Computed values

Compound, Symmetry, System, Functional, Result
Tl5SrTiNbSe8, P21, -, r2SCAN+rVV10, bulk elastic modulus 21 GPa
Ga8N7O, P3m1, -, r²SCAN, "minimum plasma energy over polarizations 1.65 eV; principal plasma energy ratio ħω_p,mid/ħω_p,max 1; solar absorptance of a flat surface 75 %; visible light transmittance of a film 10 nm thick 95 %; negative of the ratio of the real to the imaginary part of the permittivity at 633 nm 0.00; reflectivity R(λ = 633 nm) 5 %"
Al3Ba2LaO15Sr2Ta2, R-3m, -, r²SCAN, density 7.05 g/cc; formation energy ΔEcp relative to the most competing phases 23 meV per atom; cohesive energy of the solid 6.61 eV atom⁻¹
BeCo2N2, Pm, spin polarisation off, r²SCAN, mean atomic volume 8.5 Å^3/atom
As4B30PSi4, P-1, -, r2SCAN+rVV10, magnetic moment 0.00 μ_B/atom
Be5HgI12, P1, -, r²SCAN, theoretical band gap 2.61 eV
K2Hf4Mo3Si3O24, C2, -, r²SCAN, mean atomic volume 16.6 Å^3/atom
K2NaS2SbSe2, Fmm2, -, r2SCAN+rVV10, bulk elastic modulus 21 GPa
Mg2SSe, P4/mmm, -, r2SCAN+rVV10, mean atomic volume 18.9 Å^3/atom
GaIrSi6, R-3m, -, r²SCAN, mean atomic volume 18.6 Å^3/atom
BiW3Se6, P-6m2, -, r²SCAN, theoretical band gap 0.00 eV
C2Mo3(001) surface, Pmn21, -, r²SCAN, surface energy γ 3.02 J/m²